Computed values

With HSE06 on r2SCAN geometries, we obtain for an interstitial La in PSG, P/Si = 0.125 (q = +1, mean over supercells) (remark: not checked against measurements; the glass is a bond-switching model; a lower path may be missing; a saddle is unconfirmed) a barrier to migrate 10 Å from its lowest site of 2.86 eV. With RPBE, we obtain for the hcp Ru(0001) / Zr-terminated P6/mmm Zr4Al3(10-10) junction (from bottom to top, 14:3 cell coincidence, strain no more than 2.3%, close-packed rows aligned) (remark: the same calculation in r2SCAN missed its lab check; an idealized interface; a lower structure may exist) a work of adhesion (between the lower Ru and the upper Zr4Al3) of 3.93 J/m². Calculations on Si(nPr)Cl3 adsorbed on bare TiN(100) (coverage 0.86 per nm², reacted: split into SiC3H7Cl2 (on Ti) and Cl (on Ti), 1 Si-Cl bond opened) with vdW-DF2 (remark: the same calculation in r2SCAN+rVV10 missed its lab check; other products may be lower) yield a reactive adsorption energy from the gas (negative if exothermic) of -2.31 eV. With r2SCAN meta-GGA, we obtain for a Zn atom (bonded to 3 O and 1 H; to 4 O without the defect; 1.99 Å from the defect) at an O vacancy holding one H (charge +1; as H on metal; the missing O was bonded to 1 In and 3 Zn; nearest metals Zn at 1.8 Å, Zn at 2.0 Å, In at 2.2 Å, Zn at 2.6 Å and Ga at 3.3 Å) in amorphous InGaZnO4 (remark: such values missed their lab check; a learned potential made the glass) a quadrupole coupling C_Q of ⁶⁷Zn of 36.0 MHz and a field-gradient asymmetry η of 0.37. Calculations on an interstitial Pb atom in fluorinated silicate glass (SiOF) containing 7% F (charge +1, Fermi level at the gap centre, ⟨lowest-energy site⟩ averaged over the simulation cells) with r2SCAN meta-GGA (remark: not checked against measurements; the glass is a bond-switching model) yield a solution energy (against bulk Pb) of 1.54 eV and a solution energy (against a free Pb atom) of -1.27 eV. With ωB97X-D3(BJ), we obtain for the homogeneous gas reaction in which MoCl4 oxidatively adds Si2H6 to afford Mo(SiH3)2Cl4 a reaction entropy at 298 K and 1 bar of -182.7 J/(mol K) and a zero-point contribution to the reaction enthalpy of 13.2 kJ/mol. With rev-vdW-DF2//r2SCAN+rVV10, we obtain for HBr adsorbed on hydroxylated monoclinic ZrO2(-111), with 4.5 bridging OH per nm² (coverage 0.75 per nm², intact) (remark: not checked against measurements; at best metastable, as a reacted form is lower in r2SCAN+rVV10) an adsorption energy (negative if bound) of -0.36 eV. With HSE06 at r2SCAN's lattice, we obtain for the C_O-K_i complex in alpha-quartz silicon(IV) oxide (q = -1, point group C1) a mean distance from C to 3 Si neighbours (for the defect's C) of 1.755 Å. Calculations on Hf_Rh at the (111) CTB in elemental rhodium (Fm-3m) with r2SCAN meta-GGA yield a Bader charge of Hf (on the site nearest the fault plane) of 1.76 e, a distance from Hf to its nearest atom (on the site nearest the fault plane) of 2.713 Å, a Bader charge of Hf (far from the fault) of 1.76 e, a distance from Hf to its nearest atom (far from the fault) of 2.705 Å and a relaxation volume (far from the fault) of 5.6 Å³. Calculations on gaseous Cu(C10H19N2)2 (C10H19N2 has SMILES C[N-]C(C)=CC(C)=NCC(C)C) (from the crystal with space group C2/c, 2 formula units per primitive cell) with r2SCAN on an unrelaxed geometry taken from a crystal yield an energy of the S = 3/2 state relative to the S = 1/2 state of 247 kJ/mol. With r2SCAN ΔSCF on r2SCAN+rVV10 geometries, we obtain for a C atom (bonded to 3 H and C) of intact adsorbed EtSH on amorphous Al2O3 with 7.2 F per nm² (coverage 0.90 per nm²) (remark: not checked against measurements; one small patch, and a learned potential made the glass; the surface is metastable, as it has a lower form; a bond of the surface opens) a core-level C 1s binding-energy shift (relative to C bonded to 3 H and C in gaseous EtSH) of 0.37 eV, an initial-state part of the C 1s shift (relative to C bonded to 3 H and C in gaseous EtSH) of 1.15 eV and a final-state (screening) part of the C 1s shift (relative to C bonded to 3 H and C in gaseous EtSH) of -0.78 eV. With GGA-PBEsol, we obtain for a single Ir atom adsorbed at an A-type, square-microfaceted step of Cu(111) (remark: the same calculation in r2SCAN+rVV10 missed its lab check on barriers; the adatom is metastable, as it's lower once it enters or rearranges the surface) a hopping barrier on the upper terrace of 0.149 eV, a hopping barrier along the step's foot of 0.626 eV, a barrier for descending the step by a hop, from its upper edge of 1.461 eV, a Ehrlich-Schwoebel barrier by a hop (descent saddle less terrace saddle) of 1.107 eV, a barrier for descending the step by exchange, from its upper edge of 0.024 eV and a Ehrlich-Schwoebel barrier by exchange (descent saddle less terrace saddle) of -0.330 eV. Calculations on Au migration by the interstitial mechanism in HfO2 (Pca21) (path: the lowest for long-range travel along one line, charge +3) with GGA-PBEsol (remark: a rival form or path lies close; not checked against measurements) yield a lowest principal value of the saddle's elastic dipole less the ground state's orientation average (positive if it expands the crystal) of -15.6 eV, a middle principal value of the saddle's elastic dipole less the ground state's orientation average (positive if it expands the crystal) of -0.2 eV and a highest principal value of the saddle's elastic dipole less the ground state's orientation average (positive if it expands the crystal) of 19.0 eV. Calculations on one Cl atom captured by the Sc monovacancy in AlSc (Pm-3m) with PBEsol on rescaled r2SCAN geometries (remark: not checked against measurements) yield a log10 of the vacancies per host atom needed to trap half of the Cl (100 °C) of -16.0, a log10 of the vacancies per host atom needed to trap half of the Cl (400 °C) of -9.5 and a log10 of the vacancies per host atom needed to trap half of the Cl (800 °C) of -6.5. Calculations on one Cl atom on free-standing graphene with a single C vacancy with r2SCAN+rVV10 (remark: the atom probably desorbs more easily than it passes) yield a zero-point correction to the barrier to pass through the sheet from where it lands of 0.02 eV. Calculations on CH3N(C)CH3* dissociation into N(CH3)2* and C* on the Al/Rh-terminated RhAl(110) surface with RPBE//rev-vdW-DF2 (remark: not checked against measurements) yield a reaction energy (each species adsorbed separately) of 1.91 eV.